DFT results

compound & space group & case & method & remark & result \\
\hline
model SiOCH: methylated a-SiO2, 2.8 Si-CH3 nm⁻², 1.4 OH nm⁻² & - & reaction OH* + CF3COOH → O2CCF3* + H2O, 10 Pa gas pressure, 1.45 nm² cell & transition-state theory on HSE06-D3(BJ)//r²SCAN+rVV10 & not checked against measurements; one patch of a glass that a learned potential made; the slab may have a lower form & Ea for desorption of the gaseous product (Arrhenius, 250 °C) 0.21 eV; log10[k_des(product) (s⁻¹)] at 250 °C 12.8 \\
pristine am-InGaZnO4 surface & - & F atom (bonded to Ga of the surface; F-surface Ga 1.76 Å) of reacted XeF2 (split into Xe (on Zn) and 2 × F (on Ga)), 0.86 nm⁻² coverage & r²SCAN ΔSCF on r²SCAN+rVV10 geometries & not checked against measurements; one small patch, and a learned potential made the glass; other products may be lower & F 1s core-level shift with respect to Xe-bound F in gaseous XeF2 -1.02 eV; initial-state contribution to the fluorine 1s chemical shift from fluorine bonded to xenon in XeF2 vapour -0.27 eV; F 1s core-level shift minus its initial-state part, relative to F bonded to Xe in gas-phase XeF2 -0.75 eV \\
amorphous oxide of In and Ga in the atomic ratio 1:2 & - & O atom (bonded to 2 In and 1 Ga; 3.18 Å from the defect) at an O vacancy holding one H (charge +1; as H on metal; the missing O was bonded to 4 In; nearest metals In at 2.1 Å, In at 2.2 Å, In at 2.3 Å, Ga at 3.3 Å and In at 3.6 Å) & r²SCAN & not checked against measurements; a learned potential made the glass; without the cell's charged background, about 0.2 eV higher per unit of positive charge; with the core hole its sign may differ & O 1s binding energy shift in the initial-state approximation, relative to the O mean in the pristine film 0.27 eV; initial-state ΔBE(O 1s) vs. the same atom without the defect 0.04 eV \\
the reaction Mo(N(CH3)2)2* + H* → Mo(N(CH3)2)* + HN(CH3)2* on Mo(321) & - & - & optB88-vdW//rev-vdW-DF2 & the same calculation in rev-vdW-DF2 missed its lab check; the saddle is only one stage's, and another may be higher; DFT didn't follow the whole path & energy barrier measured from the isolated adsorbed reactants 1.60 eV \\
Si & Fd-3m & ordered alloy with Sn on 1 of 32 Si sites, neutral Si31Sn cell of symmetry I-43m, in tension along [111], other stresses relaxed & r²SCAN & not checked against measurements; earlier instabilities weren't tested & ideal tensile strength (first maximum of the true stress) 20.4 GPa; nominal tensile strain at the stress maximum 17.5 %; change in ideal tensile strength relative to the pure host -4.5 % \\
*CH3CHC → *CH2CHC + *H over Rh(211) & - & - & r²SCAN+rVV10//rev-vdW-DF2 & not checked against measurements; the slab's lower magnetic state isn't used & energy of reaction with all species adsorbed separately -0.45 eV \\
gaseous MoF4(SMe) & - & name: tetrafluoro(methanethiolato)molybdenum & ωB97M-V//ωB97X-D3(BJ) & not checked against measurements & electron affinity E(optimized neutral) − E(optimized anion) 2.85 eV \\
lead-doped o-HfO2 (Pbcn), dopant content 9.38% of cation sites, compensating oxygen-vacancy content 4.69% of oxygen sites & - & zero stress, one Hf29Pb3O61 special quasirandom structure (SQS) & r²SCAN+rVV10 & not checked against measurements & shortest edge length of the pseudo-cubic unit cell 4.965 Å; intermediate-length cell edge in the pseudocubic setting 5.198 Å; longest pseudocubic lattice constant 5.625 Å \\
wurtzite-structure GaN with 4.17% of its cation sites occupied by Lu & - & zero stress, one Ga46Lu2N48 special quasirandom structure (SQS) & r²SCAN+rVV10 & this method missed its lab check & ε∞ perpendicular to c 5.46; high-frequency dielectric constant parallel to the c axis 5.61 \\
wurtzite GaN & No. 186 & F interstitial defect, charge +1, atom: F with 1 N at 1.52 Å and 1 Ga at 1.92 Å, part of the defect & HSE06 ΔSCF on r²SCAN geometries & such values missed their lab check, which had only other elements & F 1s BE shift referenced to the fluorine-on-nitrogen defect with charge +2 -0.12 eV \\
H-covered 4H-SiC(000-1) surface with steps one bilayer high & - & reaction H(g) + H* → H2(g) (abstraction by a radical) at a surface Si atom at a step's edge, lateral cell area of 2.62 nm² & ωB97M-V//r²SCAN+rVV10 & not checked against measurements & ΔE_rxn from the separated reactants to the separated products -0.54 eV \\
fluorine substituting for oxygen in amorphous Ga2O3 & - & 3-fold O site, pre-defect bonds to Ga of 1.83/1.90/1.93 Å & r²SCAN & a learned potential made the glass; not checked against measurements; one site in one model; includes a lasting rearrangement of the glass & transition level ε(+/−) measured down from the CBM -0.26 eV \\
1T-HfS2 & P-3m1 & In on Hf's site, with the pure elements as reservoirs & r²SCAN+rVV10 with HSE06 band edges & not checked against measurements & ΔHf (EF = E_VBM + Eg/2) 4.15 eV; lowest-formation-energy charge state at midgap -1 e \\
zinc-blende GaAs & F-43m & Pt on Ga's site & r²SCAN & - & platinum Bader net charge at a total defect charge of 0 -0.38 e; platinum Bader net charge at a total defect charge of -2 -0.51 e \\
clean (0001) surface of ruthenium & - & Cl atom (bonded to Ti, and to 2 Ru of the surface; one of 2 alike) of intact adsorbed TiCl4, 0.99 nm⁻² coverage & PBEsol ΔSCF on r²SCAN+rVV10 geometries & not checked against measurements & Cl 2p3/2 binding energy shift relative to Cl bonded to Ti in gas-phase TiCl4 (work function of the adsorbate-free surface added) -1.86 eV \\
sublimation Cu2(C9H19N2O)2(s) → Cu2(C9H19N2O)2(g) (C9H19N2O has SMILES CCOC(=NC(C)C)[N-]C(C)C) & - & molecular solid crystallizing in P21/c, primitive cell containing 2 formula units & r²SCAN+rVV10//rev-vdW-DF2 & the same calculation in rev-vdW-DF2 missed its lab check on differences between like compounds & static sublimation energy without vibrational contributions 161.7 kJ mol⁻¹; ΔH_sub(298 K) 157.6 kJ mol⁻¹ \\
the reaction Si3H8* + Cl* → SiH3SiH2SiH2* + HCl* on Si-terminated MnP-type RhSi(011) (axes b < a < c) & - & - & optB88-vdW//rev-vdW-DF2 & not checked against measurements & energy of reaction with all species adsorbed separately 0.21 eV \\
gas-phase reaction SiBr4 + H2O → SiBr3(OH) + HBr & - & - & transition-state theory on ωB97M-V//PBE0-D3(BJ) & not checked against measurements; the barrier from the reactants' complex may be much higher & log10 of the effective first-order rate constant in s⁻¹ for 100 Pa of coreactant at 200 °C -5.8; log10 of the effective first-order rate constant in s⁻¹ for 100 Pa of coreactant at 300 °C -4.3; log10 of the effective first-order rate constant in s⁻¹ for 100 Pa of coreactant at 400 °C -3.2 \\
monoclinic (P21/c) Hf0.5Zr0.5O2 with La on 12.5% of the cation sites and W on 6.25% of the cation sites & - & stress-free, one quasi-random Hf13Zr13La4W2O64 cell & HSE & not checked against measurements; the monoclinic phase is strongly distorted & calculated band gap (counting any defect levels) 4.35 eV \\
interstitial Cu in amorphous Zn2SiO4 & - & total charge +2, sample mean over the set of cells & r²SCAN & a learned potential made the glass & Bader charge on the copper (Cu) atom before migration 1.15 e; M_tot at the migration IS 1 μ_B; shortest interatomic distance to Cu in the initial state of migration 1.83 Å; strain energy of the amorphous host at the initial state of the hop 2.50 eV \\
gas-phase reaction Al(iPr)3 + NH3 → Al(iPr)2(NH2) + C3H8 & - & - & transition-state theory on PBE0-D3(BJ) & not checked against measurements; the barrier from the reactants' complex may be much higher & log10 of the effective first-order rate constant in s⁻¹ for 100 Pa of coreactant at 200 °C 2.5; log10 of the effective first-order rate constant in s⁻¹ for 100 Pa of coreactant at 300 °C 2.4; log10 of the effective first-order rate constant in s⁻¹ for 100 Pa of coreactant at 400 °C 2.3 \\
5-layer stack of MoS2 in AbA BcB AbA BcB CaC stacking & - & site order: bottom to top, uppercase = anion & r²SCAN+rVV10 & not checked against measurements & difference in mean electrostatic potential at the atomic sites (layer 5 minus layer 4, counted from the bottom) -62.5 mV; interlayer electron transfer from layer 4 up to layer 5 1.78 ×10¹² cm⁻² \\
gas-phase dissociation TeHPh → TePh + H & - & - & CCSD(T)//ωB97X-D3(BJ) & not checked against measurements & bond dissociation energy D_0 2.65 eV \\
wurtzite-structure ZnO with 16.7% of its cation sites occupied by Mg & - & (0001) thin film, -2% epitaxial strain, one Zn40Mg8O48 SQS supercell, lowest unconstrained path found for ferroelectric switching of 48 f.u. & GGA-PBEsol & not checked against measurements & polarization reversal barrier 63.4 meV per formula unit \\